DFT results

crystal  case  method  remark  result
near-interfacial V_O defect with one S atom added, a-Al₂O₃ on a-In₃GaZn₂O₈  0.4 Å into the amorphous Al2O3 from interface 1  TASK  one site in one model; a metastable level in HSE06; the same calculation in HSE06 missed its lab check  Fermi level above the amorphous In₃GaZn₂O₈ VBM at which charge states +2 and +1 have equal formation energy 1.06 eV; Fermi level above the amorphous In₃GaZn₂O₈ VBM at which charge states +1 and 0 have equal formation energy 0.30 eV
near-interfacial V_In defect with one H atom added, a-HfO₂ on a-In₃GaZn₂O₈  3.2 Å into the amorphous In3GaZn2O8 from interface 1  HISS  one site in one model; a metastable level in HSE06; the same calculation in HSE06 missed its lab check  Fermi level above the amorphous In₃GaZn₂O₈ VBM at which charge states -1 and -2 have equal formation energy 1.38 eV